HSEsol predicts that the (11-20) surface of GeC (space group R-3m) (4.9 Å film) has a work function of 4.70 eV.

r²SCAN gives the (100) surface of ZrPtGe2 (space group Pmn21) (6.1 Å film) a work function of 4.44 eV.

LDA predicts that an isolated sheet of orthorhombic Cr2SbBr2I (space group Pmm2) (1-layer) (remark: doubtful) has a work function of 5.37 eV.

MS2 gives a sheet of TiMoSe4 a work function of 5.75 eV.

GGA-PBE gives trigonal BiAgAsI(11-20) surface (space group P3m1) (d_slab = 6.4 Å) a work function of 4.75 eV.

GGA-PBE gives monoclinic Ti2FeS2Se2(010) surface (space group C2/m) (d_slab = 8.4 Å) (remark: doubtful) a work function of 4.70 eV.

GGA-PBE gives hexagonal AuPd(11-20) surface (space group P-6m2) (d_slab = 4.2 Å) a work function of 5.08 eV.

Experiment gives NiSi (Pnma) a work function of 4.84 eV. r2SCAN+rVV10 predicts that the (001) surface of B20 NiSi (space group P213) (11.2 Å film) has a work function of 4.84 eV.

RPBE+D3 gives cubic GaLiAu(110) surface (space group F-43m) (d_slab = 6.4 Å) a work function of 3.41 eV.

LDA gives the (100) surface plane of rammelsbergite (NiAs2) (d_slab = 11.8 Å) a work function of 4.80 eV.

As measured, Al3Ta (phase not stated) has a work function of 3 eV (1500 K, approximate). LDA gives D022 Al3Ta(100) surface (d_slab = 3.8 Å) a work function of 4.46 eV.

rev-vdW-DF2 predicts that an isolated sheet of monoclinic ordered Ta0.5Nb0.5SSe (space group Cm) (2-layer) has a work function of 5.97 eV.

GGA-PBEsol gives tetragonal AuSrSi3(100) surface (space group I4mm) (d_slab = 6.6 Å) a work function of 4.01 eV.

GGA-PBEsol gives cubic CoMn(110) surface (space group Pm-3m) (d_slab = 7.9 Å) a work function of 4.84 eV.

r²SCAN gives trigonal MoTiN(11-20) surface (space group P3m1) (d_slab = 7.5 Å) a work function of 3.43 eV.

GGA-PBE predicts that tetragonal WGeSi(110) surface (space group I4mm) (d_slab = 6.9 Å) has a work function of 4.22 eV.